- Cu₂Mg(PO₄)₂ in P1, triclinic, at 300 K: DFT-r2SCAN cubic force at classical thermal amplitudes (% of harmonic) 14, four-phonon scattering as a percentage of all scattering of heat-carrying phonons 11, percent of lattice heat conduction due to interband phonon tunneling 5
- hexagonal Mn₃Sn, at 600 K: DFT-r2SCAN cubic force at classical thermal amplitudes (% of harmonic) 25, four-phonon scattering as a percentage of all scattering of heat-carrying phonons 17, percent of lattice heat conduction due to interband phonon tunneling 10
- BaAl₂SiS₆ in P1, triclinic, at 300 K: DFT-r2SCAN cubic force at classical thermal amplitudes (% of harmonic) 16, four-phonon scattering as a percentage of all scattering of heat-carrying phonons 12, percent of lattice heat conduction due to interband phonon tunneling 11
- α-SnO in P4/nmm, at 300 K: r2SCAN+rVV10 (remark: Its ground state's k-mesh showed a gap that its calculated bands lack, so these runs had an insulator's smearing and k-points, and their numbers may be far off) cubic force at classical thermal amplitudes (% of harmonic) 17, four-phonon scattering as a percentage of all scattering of heat-carrying phonons 6, percent of lattice heat conduction due to interband phonon tunneling 2
- Ba₂YbSbO₆ in Fm3̄m, cubic, at 300 K: DFT-r2SCAN cubic force at classical thermal amplitudes (% of harmonic) 14, four-phonon scattering as a percentage of all scattering of heat-carrying phonons 18, percent of lattice heat conduction due to interband phonon tunneling 5
- UMoO5 in Pcca, at 300 K: r2SCAN+U cubic force at classical thermal amplitudes (% of harmonic) 14, four-phonon scattering as a percentage of all scattering of heat-carrying phonons 8, percent of lattice heat conduction due to interband phonon tunneling 7
- HfZr2Se6 in P-3m1, at 600 K: r2SCAN+rVV10 cubic force at classical thermal amplitudes (% of harmonic) 25, four-phonon scattering as a percentage of all scattering of heat-carrying phonons 11, percent of lattice heat conduction due to interband phonon tunneling 4
- Ba2SiO2S2 in P21/m, at 300 K: DFT-r2SCAN cubic force at classical thermal amplitudes (% of harmonic) 17, four-phonon scattering as a percentage of all scattering of heat-carrying phonons 8, percent of lattice heat conduction due to interband phonon tunneling 6
- Mg2SnGeN4 in Pmn21, at 600 K: DFT-r2SCAN cubic force at classical thermal amplitudes (% of harmonic) 21, four-phonon scattering as a percentage of all scattering of heat-carrying phonons 5, percent of lattice heat conduction due to interband phonon tunneling 1
- CaPdF6 in P-31c, at 300 K: DFT-r2SCAN cubic force at classical thermal amplitudes (% of harmonic) 17, four-phonon scattering as a percentage of all scattering of heat-carrying phonons 22, percent of lattice heat conduction due to interband phonon tunneling 21
- Pb₂Ge(SeO₃)₄ in P2₁/c, monoclinic, at 300 K: DFT-r2SCAN cubic force at classical thermal amplitudes (% of harmonic) 15, four-phonon scattering as a percentage of all scattering of heat-carrying phonons 10, percent of lattice heat conduction due to interband phonon tunneling 20
- ErBi₂O₄Br in P4/mmm, tetragonal, at 600 K: DFT-r2SCAN cubic force at classical thermal amplitudes (% of harmonic) 21, four-phonon scattering as a percentage of all scattering of heat-carrying phonons 16, percent of lattice heat conduction due to interband phonon tunneling 10
- La₂ZrSe₅ in Pnma, orthorhombic, at 600 K: r2SCAN+rVV10 cubic force at classical thermal amplitudes (% of harmonic) 22, four-phonon scattering as a percentage of all scattering of heat-carrying phonons 17, percent of lattice heat conduction due to interband phonon tunneling 34
- BiNbO4 in C2/c, at 300 K: DFT-r2SCAN cubic force at classical thermal amplitudes (% of harmonic) 14, four-phonon scattering as a percentage of all scattering of heat-carrying phonons 17, percent of lattice heat conduction due to interband phonon tunneling 37
- BaHgO₂ in R3̄m, rhombohedral, at 300 K: DFT-r2SCAN cubic force at classical thermal amplitudes (% of harmonic) 21, four-phonon scattering as a percentage of all scattering of heat-carrying phonons 13, percent of lattice heat conduction due to interband phonon tunneling 2
- Eu2TiO5 in Pnma, at 600 K: DFT-r2SCAN cubic force at classical thermal amplitudes (% of harmonic) 21, four-phonon scattering as a percentage of all scattering of heat-carrying phonons 8, percent of lattice heat conduction due to interband phonon tunneling 20
- Al₂GeTe in I4̄2d, tetragonal, at 300 K: r2SCAN+rVV10 cubic force at classical thermal amplitudes (% of harmonic) 18, four-phonon scattering as a percentage of all scattering of heat-carrying phonons 10, percent of lattice heat conduction due to interband phonon tunneling 1
- Fe(SeO4)F in P-1, at 600 K: r2SCAN+U cubic force at classical thermal amplitudes (% of harmonic) 22, four-phonon scattering as a percentage of all scattering of heat-carrying phonons 29, percent of lattice heat conduction due to interband phonon tunneling 29
- Ba₆Y₂W₃O₁₈ in R3̄m, rhombohedral, at 300 K: DFT-r2SCAN cubic force at classical thermal amplitudes (% of harmonic) 16, four-phonon scattering as a percentage of all scattering of heat-carrying phonons 15, percent of lattice heat conduction due to interband phonon tunneling 25
- SrTeO3 in P21/c, at 300 K: DFT-r2SCAN cubic force at classical thermal amplitudes (% of harmonic) 17, four-phonon scattering as a percentage of all scattering of heat-carrying phonons 12, percent of lattice heat conduction due to interband phonon tunneling 15
- Ca2ZnAs2 in Cmc21, at 300 K: DFT-r2SCAN cubic force at classical thermal amplitudes (% of harmonic) 18, four-phonon scattering as a percentage of all scattering of heat-carrying phonons 6, percent of lattice heat conduction due to interband phonon tunneling 7
- Cs2Ni3S4 in P63/mmc, at 300 K: r2SCAN+rVV10 cubic force at classical thermal amplitudes (% of harmonic) 20, four-phonon scattering as a percentage of all scattering of heat-carrying phonons 8, percent of lattice heat conduction due to interband phonon tunneling 3
- spinel MnO₂, at 300 K: r2SCAN+U cubic force at classical thermal amplitudes (% of harmonic) 12, four-phonon scattering as a percentage of all scattering of heat-carrying phonons 2, percent of lattice heat conduction due to interband phonon tunneling 1
- ZnSnAs2 in R3m, at 600 K: r2SCAN+rVV10 cubic force at classical thermal amplitudes (% of harmonic) 26, four-phonon scattering as a percentage of all scattering of heat-carrying phonons 22, percent of lattice heat conduction due to interband phonon tunneling 1